gas-phase ligand-exchange reaction TiHI3 + SiH4 → TiH2I2 + SiH3I | PBE0-D3(BJ)//ωB97X-D3(BJ) (remark: not checked against measurements) | enthalpy of reaction at 298 K 116.0 kJ/mol
the gas-phase protolysis ScCp2Cl + HCl → ScCpCl2 + CpH | PBE0-D3(BJ)//ωB97X-D3(BJ) (remark: the same calculation in ωB97M-V missed its lab check on transition metals' reaction enthalpies) | enthalpy of reaction at 298 K 0.2 kJ/mol
gas-phase ligand-exchange reaction MoH(O)2Cl + AlH3 → MoH2(O)2 + AlH2Cl | PW6B95-D3(BJ)//ωB97X-D3(BJ) (remark: not checked against measurements) | enthalpy of reaction at 298 K -10.6 kJ/mol
the gas-phase ligand exchange YCl3 + Zn(C2H5)2 → Y(C2H5)Cl2 + Zn(C2H5)Cl | CCSD(T)//ωB97X-D3(BJ) (remark: not checked against measurements) | enthalpy of reaction at 298 K 64.5 kJ/mol
gas-phase silylation MoH2Cp2 + SiHCl3 → MoH(SiCl3)Cp2 + H2 | PW6B95-D3(BJ)//ωB97X-D3(BJ) (remark: not checked against measurements) | enthalpy of reaction at 298 K -84.0 kJ/mol
gas-phase reaction Mo(CO)5 + Si(OH)(NH2)3 → MoH(OSi(NH2)3)(CO)5, second reactant: a molecular model of a silanol on nitride; surface modeled: silicon nitride | PBE0-D3(BJ)//ωB97X-D3(BJ) (remark: not checked against measurements; the path may end in a higher isomer of the product) | enthalpy of reaction at 298 K 11.1 kJ/mol
gas-phase protolysis Nb((CH3)3CN)(N(CH3)2)3 + CH3CH(CH3)OH → Nb(CH3CH(CH3)O)((CH3)3CN)(N(CH3)2)2 + HN(CH3)2 | PW6B95-D3(BJ)//ωB97X-D3(BJ) (remark: the same calculation in ωB97M-V missed its lab check on transition metals' reaction enthalpies) | enthalpy of reaction at 298 K -64.0 kJ/mol
RhCl3 + SiH2Cl2 → Rh(SiHCl2)Cl2 + HCl (silylation, gas phase) | r2SCAN-D4//ωB97X-D3(BJ) (remark: not checked against measurements; a ground state's spin is unsure) | enthalpy of reaction at 298 K -79.7 kJ/mol
the gas-phase abstraction Ga(C2H5)3 + NH2 → Ga(CH3CH)(C2H5)2 + NH3 | PW6B95-D3(BJ)//ωB97X-D3(BJ) | enthalpy of reaction at 298 K -57.5 kJ/mol
gas-phase formation of AlClI2 and CH4 from Al(CH3)ClI and HI by protonolysis | r2SCAN-D4//ωB97X-D3(BJ) | enthalpy of reaction at 298 K -131.6 kJ/mol
gas-phase insertion Ru(CH3)Cp(CO)2 + SiCl2 → Ru(SiCl2CH3)Cp(CO)2 | PBE0-D3(BJ)//ωB97X-D3(BJ) (remark: the same calculation in ωB97M-V missed its lab check on transition metals' reaction enthalpies) | enthalpy of reaction at 298 K -320.3 kJ/mol
gas-phase formation of Ta(OH)2Br3 and HBr from Ta(OH)Br4 and H2O by protonolysis | CCSD(T)//ωB97X-D3(BJ) (remark: the same calculation in ωB97M-V missed its lab check on transition metals' reaction enthalpies) | enthalpy of reaction at 298 K -8.7 kJ/mol
gas-phase ligand exchange Rh(EtCp)(chd) + Al(CH3)3 → Rh(CH3)(chd) + Al(EtCp)(CH3)2, chd: 1,3-cyclohexadiene | PW6B95-D3(BJ)//ωB97X-D3(BJ) (remark: not checked against measurements) | enthalpy of reaction at 298 K 177.0 kJ/mol
RuF5 + SiH2Cl2 → Ru(SiHCl2)F4 + HF (silylation, gas phase) | PBE0-D3(BJ)//ωB97X-D3(BJ) (remark: not checked against measurements; a species has a lower, rearranged form) | enthalpy of reaction at 298 K -164.4 kJ/mol
GeH4 + SiHCl3 → GeH3SiCl3 + H2 (silylation, gas phase) | ωB97M-V//ωB97X-D3(BJ) (remark: not checked against measurements) | enthalpy of reaction at 298 K -0.1 kJ/mol | reaction free energy ΔG at 100 °C and 1 bar 6.8 kJ/mol | reaction free energy ΔG at 200 °C and 1 bar 8.6 kJ/mol | reaction free energy ΔG at 300 °C and 1 bar 10.1 kJ/mol | reaction free energy ΔG at 400 °C and 1 bar 11.4 kJ/mol
the gas-phase reaction MoH2Cp2 + Si(NH2)4 → MoH(NHSi(NH2)3)Cp2 + H2, second reactant: a molecular model of an amino group; surface modeled: silicon nitride | PW6B95-D3(BJ)//ωB97X-D3(BJ) (remark: not checked against measurements) | enthalpy of reaction at 298 K 51.1 kJ/mol
the gas-phase ligand exchange ZrH2Cl2 + AlH3 → ZrH3Cl + AlH2Cl | r2SCAN-D4//ωB97X-D3(BJ) (remark: not checked against measurements) | enthalpy of reaction at 298 K 58.3 kJ/mol
the gas-phase insertion Ta(CH3)3Cl2 + SiF2 → Ta(SiClF2)(CH3)3Cl | r2SCAN-D4//ωB97X-D3(BJ) (remark: the same calculation in ωB97M-V missed its lab check on transition metals' reaction enthalpies) | enthalpy of reaction at 298 K -89.1 kJ/mol
gas-phase ligand-exchange reaction TaHI4 + AlH3 → TaH2I3 + AlH2I | r2SCAN-D4//ωB97X-D3(BJ) (remark: not checked against measurements) | enthalpy of reaction at 298 K -19.1 kJ/mol
gas-phase ligand exchange Co(tmeda)Cl2 + Al(CH3)3 → Co(tmeda)(CH3)Cl + Al(CH3)2Cl, tmeda: tetramethylethylenediamine | ωB97M-V//ωB97X-D3(BJ) (remark: not checked against measurements) | enthalpy of reaction at 298 K 29.8 kJ/mol | reaction free energy ΔG at 100 °C and 1 bar 24.3 kJ/mol | reaction free energy ΔG at 200 °C and 1 bar 22.4 kJ/mol | reaction free energy ΔG at 300 °C and 1 bar 20.4 kJ/mol | reaction free energy ΔG at 400 °C and 1 bar 18.3 kJ/mol
gas-phase reaction MoO2Br2 + Si(NH2)4 → MoO2(NH2)Br + SiBr(NH2)3, second reactant: a molecular model of an amino group; surface modeled: silicon nitride | PBE0-D3(BJ)//ωB97X-D3(BJ) (remark: not checked against measurements; the pair has a much lower bound form, so the molecule may stay on the site instead) | enthalpy of reaction at 298 K 4.9 kJ/mol
gas-phase ligand-exchange reaction ReF6 + AlCl3 → ReClF5 + AlCl2F | CCSD(T)//ωB97X-D3(BJ) (remark: not checked against measurements; strong spin-orbit coupling is left out) | enthalpy of reaction at 298 K -24.6 kJ/mol
gas-phase ligand-exchange reaction SiH2F2 + AlH3 → SiH3F + AlH2F | CCSD(T)//ωB97X-D3(BJ) (remark: not checked against measurements) | enthalpy of reaction at 298 K -37.9 kJ/mol
SiF4 + SiH2Cl2 → SiHCl2SiF3 + HF (silylation, gas phase) | r2SCAN-D4//ωB97X-D3(BJ) (remark: not checked against measurements) | enthalpy of reaction at 298 K 168.3 kJ/mol
vapor-phase conversion of IrH(CO)3 into IrH2(CH3O)(CO)3 via CH3OH oxidative addition | PBE0-D3(BJ)//ωB97X-D3(BJ) (remark: the same calculation in ωB97M-V missed its lab check on transition metals' reaction enthalpies) | enthalpy of reaction at 298 K 10.4 kJ/mol
gas-phase ligand exchange Ti(N(CH3)2)3Cp + SiH2Cl2 → Ti(N(CH3)2)2CpCl + SiH2ClN(CH3)2 | PW6B95-D3(BJ)//ωB97X-D3(BJ) (remark: not checked against measurements) | enthalpy of reaction at 298 K -86.7 kJ/mol
gas-phase ligand-exchange reaction RhH(CO)4 + In(CH3)3 → Rh(CH3)(CO)4 + InH(CH3)2 | ωB97M-V//ωB97X-D3(BJ) (remark: not checked against measurements) | enthalpy of reaction at 298 K 51.8 kJ/mol | reaction free energy ΔG at 100 °C and 1 bar 57.5 kJ/mol | reaction free energy ΔG at 200 °C and 1 bar 58.5 kJ/mol | reaction free energy ΔG at 300 °C and 1 bar 59.5 kJ/mol | reaction free energy ΔG at 400 °C and 1 bar 60.3 kJ/mol
abstraction reaction Hf(CH3O)4 + NH2 → Hf(CH3O)3(HCHO) + NH3 in the gas phase | PW6B95-D3(BJ)//ωB97X-D3(BJ) (remark: the same calculation in ωB97M-V missed its lab check on transition metals' reaction enthalpies) | enthalpy of reaction at 298 K -56.7 kJ/mol
gas-phase ligand-exchange reaction HfH3I + BH3 → HfH4 + BH2I | CCSD(T)//ωB97X-D3(BJ) (remark: not checked against measurements) | enthalpy of reaction at 298 K 134.0 kJ/mol
the gas-phase protolysis MoH3Cl2 + H2 → MoH4Cl + HCl | ωB97M-V//ωB97X-D3(BJ) (remark: this method missed its lab check on transition metals' reaction enthalpies) | enthalpy of reaction at 298 K 139.1 kJ/mol | reaction free energy ΔG at 100 °C and 1 bar 129.8 kJ/mol | reaction free energy ΔG at 200 °C and 1 bar 127.4 kJ/mol | reaction free energy ΔG at 300 °C and 1 bar 125.1 kJ/mol | reaction free energy ΔG at 400 °C and 1 bar 122.8 kJ/mol
gas-phase oxidative addition Cu(hfac) + CH3OH → CuH(CH3O)(hfac), hfac: hexafluoroacetylacetonate | r2SCAN-D4//ωB97X-D3(BJ) (remark: the same calculation in ωB97M-V missed its lab check on transition metals' reaction enthalpies; a species has a lower, rearranged form) | enthalpy of reaction at 298 K 35.8 kJ/mol
gas-phase ligand-exchange reaction WBr5 + SiH(CH3)3 → WHBr4 + SiBr(CH3)3 | r2SCAN-D4//ωB97X-D3(BJ) (remark: not checked against measurements; strong spin-orbit coupling is left out) | enthalpy of reaction at 298 K -30.7 kJ/mol